DFT results

According to the Bethe-Salpeter equation (on r2SCAN's bands, from HSE06's gap), magnesium aluminate spinel (Fd-3m) (gap: HSE06) has a photon energy of the first bright exciton (counted from HSE06's gap) of 6.59 eV.

According to the Bethe-Salpeter equation (on r2SCAN's bands, from HSE06's gap), RbZnBr<sub>3</sub> (Cmc2<sub>1</sub>) (gap: HSE06) has a photon energy of the first bright exciton (counted from HSE06's gap) of 4.19 eV.